First-principles data

CaTiSb(PO4)3 (R3c) | r²SCAN | nearest-neighbour P–O distance: 1.51 angstrom | nearest-neighbour Ti–O distance: 1.89 angstrom | nearest-neighbour Sb–O distance: 1.97 angstrom | nearest-neighbour Ca–O distance: 2.39 angstrom